1. Bi3O2S2Cl (space group I4mm): HSE06 hybrid DFT calculated lowest direct bandgap 1.25 eV
2. Na2PdH3 (space group P4/mmm): HSE06 hybrid DFT calculated lowest direct bandgap 1.60 eV, calculated density 2.71 g/cm³, decomposition energy ΔEd (compound minus competing phases) 61 meV atom⁻¹
3. RbBa2Br5 (space group I4/mcm): GGA-PBE calculated lowest direct bandgap 4.35 eV
4. LiPN2 (space group I-42d): HSE06 hybrid DFT calculated lowest direct bandgap 6.01 eV
5. MoOF2 (space group Imma): r2SCAN+U calculated lowest direct bandgap 0.74 eV
6. MoS2Br12 (space group C2/m): r2SCAN+U+rVV10 calculated lowest direct bandgap 0.93 eV
7. Mg2SiSe4 (space group I-4): HSE06 hybrid DFT calculated lowest direct bandgap 3.36 eV
8. Li2CoS2 (space group I212121): r2SCAN meta-GGA calculated lowest direct bandgap 1.55 eV
9. BiZnO2Cl (space group P4mm): HSE06 hybrid DFT calculated lowest direct bandgap 4.17 eV
10. Ag2SnTe3 (space group Imm2): HSE06 hybrid DFT calculated lowest direct bandgap 0.07 eV, calculated density 5.87 g/cm³, decomposition energy ΔEd (compound minus competing phases) -18 meV atom⁻¹
11. CsTl3F4 (space group R3m): HSE06 hybrid DFT calculated lowest direct bandgap 3.68 eV
12. NaLuSe2 (space group R-3m): HSE06 hybrid DFT calculated lowest direct bandgap 3.95 eV
13. LiScTiO4 (space group C2): r2SCAN meta-GGA calculated lowest direct bandgap 3.86 eV
14. Li4VO4F (space group Cc): HSE06 hybrid DFT calculated lowest direct bandgap 5.82 eV
15. TlInO2 (space group R-3m): r2SCANh calculated lowest direct bandgap 2.08 eV, calculated density 9.51 g/cm³
16. P2Br4 (space group P-1): HSE06 hybrid DFT calculated lowest direct bandgap 3.05 eV